Simulation summary

| Crystal | Symmetry | Case | Functional | Result |
|---|---|---|---|---|
| Cs2N3Br | #127 | - | HSE06 | theoretical VBM–CBM gap 5.16 eV |
| Ni5Al3 | Cmmm | Pt substituting for Ni (next to 6 Al and 7 Ni), 1 in 20 | PET-OMat-S (machine-learned potential) | ΔE_sub -0.59 eV |
| ordered Cd0.25Zn0.75S0.5Te0.5 | #156 | - | HSE06 | lattice parameter along the a axis 4.181 Å; c-axis lattice parameter 13.63 Å; calculated density 5.053 g/cm^3; average nearest-neighbor distance 2.505 Å; shortest interatomic distance 2.338 Å |
| Ir3CuZn4 | I4/mmm | (100) surface, 6.3 Å film | GGA-PBEsol | work function Φ 5.04 eV |
| ScGeTe | - | (100) slab, about 10 Å thick (on the ordered crystal's own axes), with S for the outermost Te | GGA-PBEsol | DOS within ~0.2 eV of EF 0.330 states/eV per atom |
| SrZn2Sn2 | #11 | - | PET-OMAD-S (machine-learned potential) | enthalpy of formation -0.39 eV/atom |
| TaW3Mo4 | Immm | - | r²SCAN | lattice parameter along the a axis 3.176 Å; lattice parameter b 4.498 Å; c-axis lattice parameter 17.93 Å; calculated density 14.48 g/cm^3; average nearest-neighbor distance 2.728 Å; shortest interatomic distance 2.706 Å |
| α-SnO | - | Pt_Sn, 1 in 16 | r²SCAN+rVV10 | lattice parameter along the a axis 3.807 Å; c-axis lattice parameter 4.783 Å; average distance from the dopant site to its 4 nearest neighbors 2.010 Å; relative variation of the volume per atom 1.192 % |